Calculated properties

pristine m-ZrO₂(1̄11), ordered monolayer of the alcohol C4H10O (R-OH → RO* + H*, R = butyl, H* on a surface anion), Γ = 4.51 molecules nm⁻², 2/cell by rev-vdW-DF2 (remark: this kind of calculation missed its lab check; such changes were mostly too negative; protons moved, so the layer isn't quite the equation's product) -> change in work function on coating (the step in the vacuum level, with no band bending) -1.47 eV
pristine (110) face of NiAl, ordered monolayer of the phosphonic acid C4H11O3P (R-PO(OH)2 → RPO3H* + ½ H2, R = butyl), Γ = 3.46 molecules nm⁻², 2/cell by optB88-vdW on rev-vdW-DF2 geometries (remark: this kind of calculation missed its lab check; such changes were mostly too negative; noisy by about 0.05 eV) -> change in work function on coating -1.71 eV
clean Ir(111) single-crystal surface, ordered monolayer of the thiol C6HF5S (R-SH → RS* + ½ H2, R = pentafluorophenyl), Γ = 2.62 molecules nm⁻², 1/cell by r2SCAN+rVV10 on rev-vdW-DF2 geometries (remark: this kind of calculation missed its lab check; such changes were mostly too negative; a ring has leant over, and binds through its carbons) -> change in work function on coating -0.28 eV
clean Ni(111) single-crystal surface, ordered monolayer of the phosphonic acid C12H27O3P (R-PO(OH)2 → RPO3* + H2, R = dodecyl), Γ = 3.85 molecules nm⁻², 1/cell by rev-vdW-DF2 (remark: this kind of calculation missed its lab check; such changes were mostly too negative) -> change in work function on coating -0.72 eV